HSE06-D3(BJ)//r2SCAN+rVV10 predicts that the etch step *PH2 + *PH → *P + PH3(g) (PH3 forming from PH2 and a neighbouring PH; once the site has reacted with 3 HBr) on unpassivated GaP(110) surface (in-plane cell area of 1.25 nm²) (remark: its k-points omit Γ, so the gap may be too wide; the product's form varies between like surfaces) has a theoretical thin-slab band gap including surface states after the reaction step and removal of any gaseous product of 2.07 eV, a position of the slab's highest occupied electronic level after the step and loss of any gaseous product (vacuum level set to zero) of -6.74 eV and a vacuum-aligned lowest unoccupied level of the product slab, free of gaseous products of -4.67 eV.

r2SCAN gives Ir_Si in Si (μ_tot(q = +1) = 0 μB, μ_tot(q = 0) = 1 μB) (remark: this method missed its lab check) an ε(+1/0) − Ev of 0.44 eV and a donor ionization energy (+1/0) of 0.34 eV. When Si (Fd-3m) is measured, the defect level below the conduction band is 0.62 eV (for Ir, donor, substitutional, DLTS).

HSE06 ΔSCF on r2SCAN+rVV10 geometries gives a surface Hf atom (bonded to 6 O, and to S of the adsorbate; 1.9 Å below the adsorbate-free surface's top heavy atom) beside reacted H2S (split into SH (on Hf) and H (on O)) on hydroxyl-terminated monoclinic HfO2 (-111) (terminal OH: 2.3 nm⁻², bridging OH: 2.3 nm⁻², H2O: 2.3 nm⁻²) (surface coverage 0.76 nm⁻²) (remark: its lab check passed, but had no case like this; its calibration, in a metal, may not carry over; other products may be lower; less sure for a transition metal in a compound) a Hf 4f7/2 binding energy (referenced to the vacuum level of the adsorbate-free surface, calibrated to one measured line) of 21.00 eV.

HSE06 on r2SCAN geometries gives an O atom (bonded to 3 Ga; 3.50 Å from the defect) at an O vacancy (charge +2; the missing O was bonded to 2 In and 2 Ga; nearest metals Ga at 1.7 Å, Ga at 2.2 Å, In at 2.5 Å, In at 2.9 Å and Ga at 3.1 Å) in amorphous In-Ga oxide (In:Ga = 1:5) (remark: such values missed their lab check; a learned potential made the glass; includes a lasting rearrangement of the glass) a ¹⁷O quadrupolar coupling constant C_Q of 4.79 MHz.

rev-vdW-DF2 gives CHNH* on Al-terminated NiAl(100) (remark: this method missed its lab check) a formation energy relative to CH4(g), NH3(g) and H2(g) of -0.16 eV.

r2SCAN predicts that Co_Si in sinoite (Si2N2O) (μ_tot(q = 0) = 5 μB, μ_tot(q = -1) = 4 μB) (remark: such values missed their lab check) has a free-to-bound emission linewidth at 0 K (electron capture in charge state 0) of 0.53 eV.

RPBE//rev-vdW-DF2 gives CHC(a) → C2(a) + H(a) on the Rh(100) facet an Ea from the adsorbed reactant of 1.55 eV.

PBEsol ΔSCF on r2SCAN geometries predicts that a fluorine interstitial defect neighboring vanadium substituting for silicon in 4H-SiC (4H polytype, charge 0, on the Si site with 4 C at 1.89 to 1.90 Å, atom: F with 2 Si at 1.88 Å, 1 V at 1.90 Å and 6 C at 2.26 to 2.31 Å, part of the defect) (remark: such values missed their lab check, which had only other elements) has a F 1s core-level shift with respect to F_C in the +1 charge state of -2.16 eV.

PBEsol gives W diffusion along the Σ3 (111)[1-10] symmetric tilt grain boundary in bcc Mo (remark: the same calculation in r2SCAN missed its lab check) a substitutional tungsten energy relative to the most stable tungsten state there of 0.00 eV, an energy of the W–vacancy complex on Mo sites above the most stable W configuration there of 1.09 eV and a relative energy of the W interstitial or interstitialcy, referenced to the most stable W state there of 1.17 eV.

r2SCAN+rVV10//rev-vdW-DF2 gives the elementary step CH3CH2I* → CH3CHI* + H* on EtCp-covered Ir(111) (1.9 EtCp nm⁻²) (A = 1.61 nm²) (remark: the same calculation in rev-vdW-DF2 missed its lab check on clean surfaces' barriers; a reactant or product has no intact minimum) an Ea from the adsorbed reactant of 0.93 eV.

r2SCAN+rVV10 gives the reaction Al-O + NH3 → Al-NH2 + H-O of one molecule with one Al-O bond in LaAlO3 glass (at one 1.78 Å bond picked for a low transition state and for a low product, with the attacked Al bonded to 4 O, and the leaving O to 3 Al and 1 La at angles of 91°, 92° and 175° to the bond, at the transition state) (remark: a learned potential made the glass; other bonds change too) an imaginary frequency (rest of the glass fixed) of 298 cm-1, a d(Al–O) between the attacked and leaving atoms of 2.30 angstrom, an Al(attacked)–N(molecule) distance of 1.90 angstrom, a distance d(N–H) between the molecule's N and the H being transferred of 1.39 angstrom and a distance between the leaving-group oxygen and the transferring hydrogen of 1.12 angstrom.

HSE06-D3(BJ)//r2SCAN+rVV10 with a CCSD(T) cluster correction predicts that the etch step (*O)3Si(OH) + HF(g) + H2O(g) → (*O)2SiF(OH) + *OH + H2O(g) (HF breaking the Si-O back bond, with H2O as the proton's relay) on α-SiO2 (quartz) (10-10) with 7.6 vicinal Si–OH per nm² (in-plane cell area of 1.31 nm²) (remark: r2SCAN+rVV10 missed its lab check on barriers; a higher saddle may lie on the way) has an energy barrier from the adsorbed reactants to the transition state of 2.12 eV, a relative TS energy (separated reactants = 0) of 0.93 eV and a reverse barrier from the adsorbed products of 0.99 eV.

r2SCAN predicts that a Zn atom (bonded to 4 O; 3.57 Å from the defect) at an O vacancy with one H 2.6 Å away (charge -1; as H on metal; the missing O was bonded to 1 In, 1 Ga and 1 Zn; the metals nearest to the vacant site are In at 1.5 Å, Ga at 1.6 Å, Ga at 2.6 Å, Ga at 3.5 Å and Ga at 3.6 Å) in InGaZnO4 in the amorphous phase (remark: not checked against measurements; a learned potential made the glass; the structure isn't a minimum in HSE06; metals trap two of the electrons, and in HSE06 such forms are almost never as stable as charge +1; without the cell's charged background, about 0.2 eV higher per unit of positive charge; with the core hole its sign may differ) has an initial-state zinc 1s core-electron binding energy minus its mean value in the film without defects of -0.12 eV and a change in the atom's initial-state Zn 1s binding energy on introducing the defect of -0.12 eV.

HSE06 gives free-standing InSe monolayer with an Sn adatom (remark: not checked against measurements) a binding energy of the free neutral atom to the sheet (positive if bound) of 0.95 eV.

DLPNO-CCSD(T)/CBS//B3LYP-D4 plus ωB97M-V/SMD solvation predicts that the aqueous cleavage of the Si-C bond of SiF3-CH3 (a cluster model of a low-k organosilicate) by water (1 further explicit water, in pure water, associative path) (remark: this method missed its lab check; a structure keeps a stray imaginary mode) has a Gibbs free energy of the first transition state (Si-O bond formation) relative to the separated reactants at 25 °C of 39.1 kJ/mol.

r2SCAN predicts that an ordered alloy formed by replacing 1 out of every 16 Cu atoms with La in Cu (Fm-3m, cubic) (neutral Cu15La cell with Im-3m symmetry, [110] tension, lateral contraction and shears free to relax) has a length of the most stretched Cu–Cu bond at 0% tensile strain of 2.790 angstrom, a length of the most stretched Cu–Cu bond at 1% tensile strain of 2.833 angstrom, a length of the most stretched Cu–Cu bond at 2.5% tensile strain of 2.895 angstrom, a length of the most stretched Cu–Cu bond at 3.8% tensile strain of 2.947 angstrom, a length of the most stretched Cu–Cu bond at 4.4% tensile strain of 2.973 angstrom and a length of the most stretched Cu–Cu bond at 5% tensile strain of 3.000 angstrom.

LAK on r2SCAN geometries predicts that a Zn atom (bonded to 4 O; 3.71 Å from the defect) at an O vacancy (charge +2; the missing O was bonded to 4 Zn; nearest metals Zn at 1.7 Å, Zn at 2.4 Å, Zn at 2.7 Å, Zn at 2.9 Å and In at 3.1 Å) in amorphous In-Zn oxide (In:Zn = 1:5) (remark: such values missed their lab check; a learned potential made the glass; includes a lasting rearrangement of the glass) has a ⁶⁷Zn quadrupolar coupling constant C_Q of 19.7 MHz.

rev-vdW-DF2 predicts that ZnEt2 adsorbed on bare WC(0001), ending in W (coverage 1.14 per nm², reacted: split into ZnC2H5 (on W) and C2H5 (on W), 1 Zn-C bond opened) (remark: the same calculation in r2SCAN+rVV10 missed its lab check; other products may be lower) has a reactive adsorption energy relative to the gas-phase molecule (negative = exothermic) of -2.95 eV.

DD-r2SCAN gives the P_Si–F_O pair in hafnon (HfSiO4) (energetically preferred configuration in each charge state) (remark: not checked against measurements) a relaxation volume in charge state 0 of 2.0 Å3, a biaxial strain coefficient of the formation energy, (001) plane, tensile strain positive, charge state q = 0 of 12 meV/%, a dE_f/dε for uniaxial stress ∥ [100] (ε > 0 in tension, q = 0, min. over orientations) of -8 meV/% and a highest slope of formation energy vs. tensile strain among defect orientations, uniaxial stress along [100], charge 0 of 20 meV/%.

LDA predicts that Sr-Ti codoped zincblende GaN with 25% and 25% of the cations replaced, respectively (unstressed, disorder represented by a single Ga24Sr12Ti12N48 quasirandom cell) (remark: not checked against measurements) has an energy relative to the wurtzite phase of 129.2 meV per formula unit.

LAK ΔSCF on r2SCAN geometries predicts that an In atom (with a share of the trapped electrons; neighbours O at 2.19, 2.22, 2.23 and 2.27 Å; H at 2.06 Å; nearest metal In at 2.79 Å; 1.83 Å from the defect) at an O vacancy holding one H (charge -1; as H on metal; the missing O was bonded to 3 In and 1 Zn; nearest metals In at 1.8 Å, In at 2.1 Å, Zn at 2.2 Å, In at 2.3 Å and Ga at 3.2 Å) in amorphous indium gallium zinc oxide with an atomic ratio of In:Ga:Zn = 2:1:1 (remark: not checked against measurements; a learned potential made the glass; it may ionize in a larger cell; metals trap two of the electrons, and in HSE06 such forms are almost never as stable as charge +1; without the cell's charged background, about 0.2 eV higher per unit of positive charge) has a ΔEB(In 3d) with respect to the pristine-film In average of -0.70 eV.

r2SCAN+rVV10 gives the band of the skeletal bend at N bonded to two C and two Ru (mixed with the rock of CH3 bonded to N; symmetric Ru-N stretch of N bonded to two C and two Ru; the higher in wavenumber of 2 such; one mode per cell) at the reacting site after the step SiMe3* → SiMe2* + Me* (earlier: SiMe3(NMe2) dissociates at its bond to NMe2) on uncovered (0001) face of ruthenium (simulation cell of 1.0 nm²) (remark: not checked against measurements; the product may have lower forms) an infrared intensity per cell for polarization perpendicular to the surface of 0.0 km/mol.

PBEsol ΔSCF on r2SCAN+rVV10 geometries predicts that a C atom (in C16H41HfN4; bonded to 2 H, N and C; C-N 1.46 Å, C-C 1.53 Å; one of 7 alike) of reacted Hf(NEt2)4 (turned into C16H41HfN4 (with H from the slab, on O)) on amorphous Al2O3 with 7.2 OH per nm² (coverage 0.45 per nm²) (remark: not checked against measurements; one small patch, and a learned potential made the glass; the surface is metastable, as it has a lower form; other products may be lower) has a core-level C 1s binding-energy shift (relative to C bonded to 2 H, N and C in gaseous Hf(NEt2)4, a mean over 8 such atoms) of -0.34 eV.

HSE06 predicts that a Si vacancy with 4 added H atoms near the Si3N4/Si(001) interface (1.2 Å deep in Si, measured from interface 1) (remark: one site in one model; the defect moves or rebonds away from this site; includes a wider rearrangement of the stack; a nearby site is lower; a lower state of another sort isn't counted; its depth differs with its charge; not checked against measurements) has a passivation energy gain relative to 4 free H atoms (positive = bound), for charge +2 both with and without the added atoms of 12.16 eV.

r2SCAN+rVV10 gives the reaction N(g) → N(surface) on initially bare Nb(110), after adsorbing 3.3 N per nm² (0.92 nm² cell) (remark: this method missed its lab check) a mean differential reaction energy over the range from zero to this coverage of -7.91 eV.

optB88-vdW//rev-vdW-DF2 gives the reaction ZrF4* + SiCl3* → ZrF3* + SiCl3F* on ZrSi2(021) with Si termination (axis convention c < a < b) (remark: the same calculation in rev-vdW-DF2 missed its lab check; further bonds break past the saddle) an Ea relative to separately adsorbed reactants of 1.16 eV.

r2SCAN predicts that an O atom (bonded to 2 In and 1 Zn; to 3 In and 1 Zn without the defect; 2.12 Å from the defect) at interstitial H (charge +1; as a hydroxyl; nearest metals In at 2.6 Å, In at 2.6 Å, In at 2.8 Å, Zn at 2.9 Å and Zn at 3.1 Å) in In-Zn-O in the amorphous phase (In:Zn at. ratio 1:1) (remark: not checked against measurements; a learned potential made the glass; without the cell's charged background, about 0.2 eV higher per unit of positive charge; with the core hole its sign may differ) has an initial-state oxygen 1s core-electron binding energy minus its mean value in the film without defects of -0.35 eV and a change in the atom's initial-state O 1s binding energy on introducing the defect of -0.26 eV.

rev-vdW-DF2 predicts that solid-state Fe(C6H4NS)(C5H5) (molecular crystal, SG Pnma, 4 f.u./primitive cell) has an average Fe–C bond length of 2.036 angstrom, a shortest intermolecular carbon–hydrogen contact distance of 2.76 angstrom, a shortest intermolecular nitrogen–hydrogen contact distance of 2.66 angstrom and a shortest intermolecular H···H distance of 2.27 angstrom.

LC-ωPBE-D3(BJ)/SMD//B3LYP-D4 predicts that the aqueous Ge(OH)3-OGe(OH)3 + OH⁻ reaction (Ge–O cleavage, GeO2 cluster model) (with 6 extra explicit water molecules and 1 M etchant, via an associative route) (remark: this method missed its lab check) has a G_rel of the reactant complex (RC) at 25 °C, with the infinitely separated reactants set to zero of -16.9 kJ/mol, a ΔG at 25 °C from the separated reactants to the first transition state (Ge–O bond formation with hydrogen transfer) of -11.2 kJ/mol, a relative Gibbs energy of the intermediate adduct (25 °C, separated reactants taken as zero) of -21.7 kJ/mol, a ΔG‡(TS2) with respect to the separated reactants for Ge–O bond scission at 25 °C of -2.4 kJ/mol and a product-complex free energy at 25 °C, referenced to the free reactants of -18.7 kJ/mol.

LDA on rescaled PBEsol geometries gives the (211) face of W (Im-3m, cubic) (no reconstruction) (remark: not checked against measurements) a work function Φ of 4.61 eV. Experiment gives it a work function of 4.5 eV ((211) face, photoelectric).

r2SCAN+rVV10 gives tetragonal (P4mm) BaTiO3(001) sandwiched between short-circuited Pt(001) electrodes (17 cation planes, BaO-ended, fcc Pt electrodes strained onto the film, abrupt monodomain, outermost top-interface cations all exchanged for Ca, P oriented away from the top interface, counting starts at the interface the polarization points away from) (remark: not checked against measurements) an out-of-plane polar off-centering of cations relative to anions in cation plane 1 of 0.47 angstrom, an out-of-plane polar off-centering of cations relative to anions in cation plane 2 of 0.11 angstrom, an out-of-plane polar off-centering of cations relative to anions in cation plane 3 of 0.19 angstrom, an out-of-plane polar off-centering of cations relative to anions in cation plane 4 of 0.14 angstrom, an out-of-plane polar off-centering of cations relative to anions in cation plane 5 of 0.15 angstrom and an out-of-plane polar off-centering of cations relative to anions in cation plane 6 of 0.15 angstrom.

PBEsol gives randomly distributed N interstitials in Al3Zr (I4/mmm, tetragonal) (Al3Zr-type structure, defect concentration 5.8 per 100 sites of the host lattice) (remark: the interstitials may not be on their most stable site) a ρ of 4.20 g cm⁻³ and a relative volume difference from the pristine crystal with the same number of sites (uncertain by 0.5 percentage points or more) of 1.4 %.